Computed values

Within ωB97X-D3(BJ), the transition state of the gas-phase oxidative addition RhCl(CO)2 + H2O → RhH(OH)Cl(CO)2 (singlet path) is found to have a breaking O–H bond length of 1.63 Å, a bond order (Mayer) of the O–H bond undergoing cleavage of 0.24, a Rh-O distance (forming bond) of 1.98 Å, a Mayer's bond order for the nascent rhodium-oxygen bond of 0.70, a Rh-H distance (forming bond) of 1.54 Å and a Mayer's bond order for the nascent rhodium-hydrogen bond of 0.73. the gas-phase oxidative addition Rh(C2H4)Cp + CH3OH → RhH(C2H4)(CH3O)Cp was studied in ωB97X-D3(BJ), where its interatomic distance of the former O–H bond in the product equals 2.37 Å, its O–H Mayer bond order in the product (broken bond) equals 0.02, its distance between the newly bonded Rh and O atoms in the product equals 1.99 Å, its MBO of the newly formed Rh–O bond in the product equals 0.68, its distance between the newly bonded Rh and H atoms in the product equals 1.53 Å and its MBO of the newly formed Rh–H bond in the product equals 0.82. the gas-phase oxidative addition Ir(MeCp) + CH3OH → IrH(CH3O)(MeCp) was studied in ωB97X-D3(BJ), where its interatomic distance of the former O–H bond in the product equals 2.46 Å, its O–H Mayer bond order in the product (broken bond) equals 0.00, its distance between the newly bonded Ir and O atoms in the product equals 1.91 Å, its MBO of the newly formed Ir–O bond in the product equals 0.93, its distance between the newly bonded Ir and H atoms in the product equals 1.60 Å and its MBO of the newly formed Ir–H bond in the product equals 0.96. Within ωB97X-D3(BJ), the gas-phase reaction of RhCl(CO) with CH3OH giving the oxidative-addition product RhH(CH3O)Cl(CO) is found to have an interatomic distance of the former O–H bond in the product of 2.66 Å, an O–H Mayer bond order in the product (broken bond) of 0.00, a distance between the newly bonded Rh and O atoms in the product of 1.97 Å, a MBO of the newly formed Rh–O bond in the product of 0.69, a distance between the newly bonded Rh and H atoms in the product of 1.49 Å and a MBO of the newly formed Rh–H bond in the product of 0.93. Within ωB97X-D3(BJ), the transition state for gas-phase oxidative addition of CH3OH to RhCl(CO) to give RhH(CH3O)Cl(CO) (triplet path) is found to have a breaking O–H bond length of 1.49 Å, a bond order (Mayer) of the O–H bond undergoing cleavage of 0.30, a Rh-O distance (forming bond) of 2.02 Å, a Mayer's bond order for the nascent rhodium-oxygen bond of 0.51, a Rh-H distance (forming bond) of 1.60 Å and a Mayer's bond order for the nascent rhodium-hydrogen bond of 0.62. Within ωB97X-D3(BJ), the transition state of the gas-phase oxidative addition Ir(acac) + CH3OH → IrH(CH3O)(acac) (singlet path; acac: acetylacetonate) is found to have a breaking O–H bond length of 1.33 Å, a bond order (Mayer) of the O–H bond undergoing cleavage of 0.33, an Ir-O distance (forming bond) of 2.06 Å, a Mayer's bond order for the nascent iridium-oxygen bond of 0.55, an Ir-H distance (forming bond) of 1.62 Å and a Mayer's bond order for the nascent iridium-hydrogen bond of 0.69. Within ωB97X-D3(BJ), the transition state of the gas-phase oxidative addition RhCp(CO) + CH3OH → RhH(CH3O)Cp(CO) (singlet path) is found to have a breaking O–H bond length of 1.46 Å, a bond order (Mayer) of the O–H bond undergoing cleavage of 0.29, a Rh-O distance (forming bond) of 2.07 Å, a Mayer's bond order for the nascent rhodium-oxygen bond of 0.49, a Rh-H distance (forming bond) of 1.57 Å and a Mayer's bond order for the nascent rhodium-hydrogen bond of 0.63. the gas-phase oxidative addition Pt(acac)2 + H2O → PtH(acac)2(OH) (acac: acetylacetonate) was studied in ωB97X-D3(BJ) (remark: a species has a lower, rearranged form), where its interatomic distance of the former O–H bond in the product equals 2.48 Å, its O–H Mayer bond order in the product (broken bond) equals 0.00, its distance between the newly bonded Pt and O atoms in the product equals 1.95 Å, its MBO of the newly formed Pt–O bond in the product equals 0.91, its distance between the newly bonded Pt and H atoms in the product equals 1.53 Å and its MBO of the newly formed Pt–H bond in the product equals 0.92.